As4Ga7P3 (R3m, #160); DFT (PBEsol); elastic constant C13 35.56 GPa; elastic constant C33 156.3 GPa; elastic constant C44 41.71 GPa; VRH Poisson's ratio 0.242; theoretical Vickers hardness (H_v, empirical model) 7.120 GPa
Nb5Mo4Fe (P4/mmm); DFT (PBEsol); elastic constant C13 144.7 GPa; elastic constant C33 392.7 GPa; elastic constant C44 56.86 GPa; largest atomic spin magnetic moment 1.039 μB; VRH Poisson's ratio 0.341; polycrystalline longitudinal sound velocity 5.950 km/s
KClF6 (R-3); DFT (PBEsol); elastic constant C13 8.54 GPa; elastic constant C33 40.72 GPa; elastic constant C44 6.79 GPa; VRH Poisson's ratio 0.289; polycrystalline longitudinal sound velocity 3.058 km/s; aggregate shear-wave velocity V_S 1.665 km/s
Al3GaP3Sb (R3m, #160); DFT (PBEsol); elastic constant C13 40.97 GPa; elastic constant C33 145.4 GPa; elastic constant C44 36.78 GPa; VRH Poisson's ratio 0.269; theoretical Vickers hardness (H_v, empirical model) 6.218 GPa